Simulation summary

formula; symmetry; case; functional; remark; result
triclinic Ti3Zr4N7; P-1; neutral titanium-site vacancy (site 2 of 2), 28-atom host supercell, chemical potentials taken from the elemental phases; HSE06; doubtful: it includes the strain energy of another functional's geometry; formation energy 2.87 eV
rhombohedral ordered In1.5Ga1.5Se4; R-3m; chlorine replacing selenium (next to 2 Ga and 2 In), 1 of 16 replaced; BEEF-vdW; -; DOS near EF (about ±0.4 eV) 0.311 states/eV per atom
monoclinic Pt5Rh2Mo2; C2/m; (100) face, 4.1 Å thick layer; PBEsol; -; DOS near EF (about ±0.2 eV) 1.460 states/eV per atom
monoclinic Pd4Pt3Hf; C2/m; manganese replacing hafnium, 1 of 4 replaced; HSE12; -; "DOS near EF (about ±0.4 eV) 0.480 states/eV per atom; DOS spin polarization near EF -19.54 %; net spin magnetic moment per cell 7.25 Bohr magnetons; highest spin magnetic moment among all atomic sites 4.502 Bohr magnetons"